{"compound": "Sc2AgAuSn2S8", "space_group": "Imm2", "method": "r2SCAN meta-GGA", "volume [Å³ per atom]": 22.1}
{"compound": "intermetallic Fe4Pt4Ni", "space_group": "No. 139", "method": "r2SCAN meta-GGA", "volume [Å³ per atom]": 13.6}